DFT results

* InGaZnO4 (amorphous, quench rate = 3 K/ps), Ga atom (neighbours O at 1.92, 1.97, 2.00, 2.02 and 2.06 Å; H at 1.72 Å; nearest metal Ga at 2.96 Å; 1.72 Å from the defect) at interstitial H (charge -1; as H on metal; nearest metals Ga at 1.7 Å, Zn at 1.8 Å, Ga at 2.5 Å, In at 2.9 Å and In at 3.2 Å): HSE06 on r2SCAN geometries (remark: such values missed their lab check; a learned potential made the glass; usually not the lowest form at this charge) quadrupole interaction constant C_Q of the ⁷¹Ga nucleus -7.2 MHz, asymmetry parameter of the nuclear quadrupole interaction 0.47
* Ga2O3 with an amorphous structure, Ga atom (bonded to 5 O; 3.55 Å from the defect) at an O vacancy (charge +2; the missing O was bonded to 4 Ga; nearest metals Ga at 2.1 Å, Ga at 2.2 Å, Ga at 2.3 Å, Ga at 2.4 Å and Ga at 3.3 Å): LAK on r2SCAN geometries (remark: such values missed their lab check; a learned potential made the glass) quadrupole interaction constant C_Q of the ⁷¹Ga nucleus 9.9 MHz